Within LAK ΔSCF on r²SCAN geometries, an In atom (neighbours O at 2.01, 2.10, 2.11 and 2.13 Å; nearest metal In at 3.19 Å; 2.47 Å from the defect) at an O vacancy (charge +2; the missing O was bonded to 4 In; nearest metals In at 2.3 Å, In at 2.4 Å, In at 2.5 Å, In at 2.8 Å and Zn at 3.4 Å) in amorphous In-Zn-O with In:Zn = 2:1 (remark: not checked against measurements; a learned potential made the glass; without the cell's charged background, about 0.2 eV higher per unit of positive charge) is found to have a core-level In 3d binding-energy shift (relative to its element's mean in the defect-free film) of 0.67 eV.
A free-standing 0.74 nm diameter [10-10] nanowire of Cu2Al3 (P-3m1) (21 atoms per repeat, as Al13Cu8) was studied in PBEsol on rescaled r²SCAN geometries (remark: this method missed its lab check on elements' work functions; partly reconstructed from the ideal cut), where its work function equals 4.28 eV.
Within rev-vdW-DF2, solid C3H9B3Cl9N3Si3 (SMILES Cl[Si](Cl)(Cl)CB1NB(C[Si](Cl)(Cl)Cl)NB(C[Si](Cl)(Cl)Cl)N1) (molecular solid, R3c, 2 f.u. per primitive cell) (remark: this method missed its lab check on differences between like compounds; this functional's sublimation energies depend on the pseudopotentials) is found to have a static sublimation energy (no vibrations) of 156.4 kJ/mol, a sublimation enthalpy at 298 K of 152.1 kJ/mol, an energy to separate the crystal into unrelaxed molecules of 163.9 kJ/mol and an energy change of a free molecule on relaxing from its shape in the crystal of -7.5 kJ/mol.
gaseous CrBr3 (name: chromium tribromide) was studied in G0W0@ωB97X-D3(BJ)//ωB97X-D3(BJ) (remark: not checked against measurements), where its binding energy of occupied level 13 (counted from the highest, with levels of like energy grouped) equals 24.2 eV and its binding energy of occupied level 14 (counted from the highest, with levels of like energy grouped) equals 24.4 eV.
Within PBEsol on r²SCAN geometries, a Fe_{i} center in Ti (titanium) (P63/mmc) (remark: not checked against measurements) is found to have a solution energy (against bulk Fe) of 0.97 eV.
Si2H6* + Cl* → SiH3SiH2* + HCl* on CoSi2(110) (Co/Si termination) was studied in harmonic transition-state theory on r²SCAN+rVV10//rev-vdW-DF2 (remark: the same calculation in rev-vdW-DF2 missed its lab check on barriers; a bond is so stretched that an adsorbate may be little more than its pieces; only an estimate, as no saddle converged; a reactant or product has no intact minimum), where its log10 of the backward rate constant in s⁻¹ (300 °C, per site at unit coverages) equals -3.1.
Within vdW-DF2, HfI4 adsorbate on a distorted, bare cubic TaN(100) slab (associative (non-dissociative) adsorption at 0.65 nm⁻²) (remark: distant slab atoms move, so it may depend on the cell's size; the thin slab distorts; the surface is metastable, as it has a lower form) is found to have a shortest bond from adsorbate Hf to surface N of 2.01 Å.
The band of the C-H stretch of CH bonded to two C and three W (one mode per cell) at the reacting site after the step RuCp2 → Ru(C5H5)* + C5H5* on W(110) (clean) (A_cell = 1.1 nm²) was studied in rev-vdW-DF2 (remark: not checked against measurements; the product may have lower forms), where its infrared intensity (per cell, field normal to the surface) equals 0.3 km/mol.
the reaction Ru(C6H6)(chd)* + O* → Ru(chd)* + cyclo[CH(O)CHCHCHCHCH]* on Ru(10-11) (chd: 1,3-cyclohexadiene) was studied in optB88-vdW//rev-vdW-DF2 (remark: this method puts whole depositions too far uphill; an adsorbate's ring lies on the surface, and has nearly left its metal), where its reaction energy (each species adsorbed separately) equals -2.09 eV.
Zr on Si's site next to interstitial F in alpha-quartz SiO2 (P3221) (charge 0, spin 1/2, about C1 symmetry, nucleus: Zr with 4 O at 1.91 to 2.16 Å and 1 F at 2.07 Å, part of the defect, 2.16 Å from the atom with the most spin) was studied in PBEsol on HSE06 geometries (remark: the isotropic part is numerically unsure by about 3 MHz; the isotropic part lacks core polarization), where its isotropic ⁹¹Zr hyperfine coupling a equals 15.0 MHz.
Within r2SCAN, an In atom (bonded to 6 O; 3.72 Å from the defect) at an O vacancy (charge 0; the missing O was bonded to 2 In and 2 Ga; nearest metals Ga at 1.7 Å, In at 1.9 Å, Ga at 2.6 Å, In at 2.7 Å and Ga at 3.6 Å) in amorphous In-Ga-Zn oxide (In:Ga:Zn = 2:3:1) (remark: not checked against measurements; a learned potential made the glass; with the core hole its sign may differ) is found to have an initial-state In 1s binding-energy shift (relative to its element's mean in the defect-free film) of -0.18 eV and an initial-state In 1s binding-energy shift (relative to the same atom without the defect) of -0.05 eV.
A surface Al atom (bonded to 3 N, and to N of the adsorbate; 1.9 Å below the adsorbate-free surface's top heavy atom) beside intact adsorbed aniline on F-covered AlN(0001) (3 F per 4 topmost Al) (θ = 1.00 nm⁻²) was studied in r²SCAN ΔSCF on r²SCAN+rVV10 geometries (remark: its lab check passed, but had no case like this; the slab has an unscreened polarization field; the slab's own field lowers the top's lines by roughly 0.55 eV against the substrate's; its calibration, in a metal, may not carry over; a bond of the surface opens), where its core-level Al 2p3/2 binding energy (from the vacuum level of the adsorbate-free surface, calibrated to one measured line) equals 80.10 eV.
A Pt_{i} center in 4H-silicon carbide (P63mc) (4H polytype, charge -2, atom: Pt with 3 C at 2.03 to 2.38 Å and 5 Si at 2.15 to 2.57 Å, part of the defect) was studied in HSE06 ΔSCF on r²SCAN geometries (remark: such values missed their lab check, which had only other elements), where its core-level Pt 4f binding-energy shift (relative to interstitial Pt at charge 0) equals -1.31 eV.
Within LDA, m-phase HfO2 (P21/c) containing scandium at 12.5% and molybdenum at 6.25% of all cations (fully relaxed, single Hf26Sc4Mo2O64 SQS) (remark: not checked against measurements) is found to have a mean optical permittivity of 5.34.
An In_{Ga}-Mg_{Ga} pair in monoclinic gallium oxide (charge 0, spin 1/2, on the Ga site with 6 O at a mean 2.00 Å and the Ga site with 6 O at a mean 2.00 Å, about C1 symmetry, nucleus: Mg with 6 O at 1.97 to 2.16 Å, part of the defect, 2.13 Å from the atom with the most spin) was studied in HSE06 (remark: the isotropic part lacks core polarization), where its principal ²⁵Mg hyperfine value (smallest in size) equals 1.42 MHz, its principal ²⁵Mg hyperfine value (middle in size) equals 2.25 MHz and its principal ²⁵Mg hyperfine value (largest in size) equals 2.26 MHz.
Within harmonic transition-state theory on optB88-vdW//rev-vdW-DF2, the reaction SiH3CH3* → CH3* + SiH3* on Si-terminated MnP-type RhSi(011) (axes b < a < c) precovered with 4.4 CH2CHCH2 per nm² (1.58 nm² cell) (remark: the same calculation in rev-vdW-DF2 missed its lab check on clean surfaces' barriers; the barrier may be too high, as the path starts above the reactants' lowest state; the layer rearranges into a higher form than its reference, and a lower one may exist) is found to have a log10 of the forward rate constant in s⁻¹ (200 °C) of -36.8, a log10 of the forward rate constant in s⁻¹ (300 °C) of -28.5, a log10 of the forward rate constant in s⁻¹ (400 °C) of -22.6 and a log10 of the reaction probability per collision from the gas (300 °C, if the layer doesn't block it) of -40.0.